{"formula": "MnAlSi", "sg": "P4/nmm", "xc": "DFT (r2SCAN)", "net magnetization [μB per atom]": 0.71}
{"formula": "Hf2GeC", "sg": "P63/mmc", "case": "(10-11) surface", "xc": "DFT (r2SCAN)", "surface energy per unit area [J m-2]": 2.06}
{"formula": "K₃Y₃AgMgGaSe₃S₆", "sg": "P1", "xc": "DFT (r2SCAN)", "crystallographic density D_x [g/cm³]": 3.62, "energy above the lowest-energy combination of other phases [meV per atom]": 27, "cohesive energy E_c [eV/atom]": 4.37}
{"formula": "TbY₂Ni₆B₆C₃", "sg": "I4/mmm", "case": "(116) facet", "xc": "RPBE", "H adsorption energy (RPBE) [eV]": -0.55}
{"formula": "Cu4HfTe4", "sg": "I-42m", "xc": "r2SCAN+rVV10", "net magnetization [μB per atom]": 0.00}
{"formula": "Cu₂Al₂Te₃Se", "sg": "P222₁", "xc": "hybrid DFT (HSE06)", "calculated band gap [eV]": 2.08}
{"formula": "ZnWN₂", "sg": "P6₃mc", "case": "(101̄5) facet", "xc": "DFT (r2SCAN)", "surface energy per unit area [J m-2]": 2.30}
{"formula": "La₂Ga₃", "sg": "Cmcm", "xc": "DFT (r2SCAN)", "ΔE_f [eV/atom]": -0.77}
{"formula": "Ni₄Ga₃Sn₂", "sg": "I4/mmm", "xc": "DFT (PBEsol)", "bulk modulus B_0 [GPa]": 86}
{"formula": "Rb₁₁Cu₄Nb₅Te₂₀", "sg": "P1", "xc": "r2SCAN+rVV10", "elastic shear modulus [GPa]": 6, "Young's modulus [GPa]": 17}
{"formula": "BaO", "sg": "P6̄m2", "xc": "DFT (r2SCAN)", "crystallographic density D_x [g/cm³]": 6.20, "energy above the lowest-energy combination of other phases [meV per atom]": 116, "cohesive energy E_c [eV/atom]": 5.08, "experimental value": "BaO (Fm-3m): cohesive energy 983 kJ/mol (298 K, standard enthalpy of atomisation); BaO (rock salt, Fm-3m): density 5.992 g/cm³ (298 K, X-ray density)"}
{"formula": "TiAs₂O₅", "sg": "P4̄2₁m", "case": "neutral O vacancy (V_O), O-rich conditions", "xc": "hybrid DFT (HSE06)", "formation energy [eV]": 2.83}
{"formula": "MnReO5", "sg": "I-4", "xc": "DFT (r2SCAN)", "volume [A^3/atom]": 13.6}
{"formula": "PuV₂O₇", "sg": "Pa3̄", "xc": "DFT (r2SCAN)", "remark": "the magnetic order is undecided", "maximum magnetic moment on an individual atom [μB]": 3.49, "μ_0M_s [T]": 0.24, "energy of the lowest non-ferromagnetic order relative to the ferromagnetic state [meV per magnetic atom]": 0.0}
{"formula": "Sr₇Bi₂Sn₂₃O₃₂", "sg": "P1", "xc": "hybrid DFT (HSE06)", "volume [A^3/atom]": 19.1}
{"formula": "Li₉La₂Mg₃As₇", "sg": "P6̄", "xc": "r2SCAN+rVV10", "bulk modulus B_0 [GPa]": 50}